Calculated properties

At the RPBE level, Au diffusion along the coincidence interface of Cu(111) with Si-terminated 3C-SiC(111) (13:9 lattice match, 13.9° rotation, strains of -1.4% and -1.4% in SiC) (remark: the same calculation in r2SCAN missed its lab check; an idealized interface) shows an energy of Au in the substitutional position above its ground-state configuration there of 0.00 eV and an energy of substitutional Au paired with an Cu-site vacancy, relative to the lowest-energy Au state there of 0.81 eV. According to GGA-PBEsol, Au diffusing along the Rh(111)/TiN(111) CSL interface (Ti termination) (16:13 lattice match, 13.9° rotation, strains of -0.4% and -0.4% in TiN) (remark: the same calculation in r2SCAN missed its lab check; an idealized interface) has an energy of Au in the substitutional position above its ground-state configuration there of 0.00 eV.